First-principles data

formula & space group & system & theory & calculated band gap E$_{g}$ [eV] \\
\hline
W$_{3}$MoSe$_{6}$Te$_{2}$ & P3m1 & (0001) biaxial strain, ε = -1.5% & HSE06@PBE & 1.03 \\
Zr3HfO8 & Amm2 & - & PBE & 4.19 \\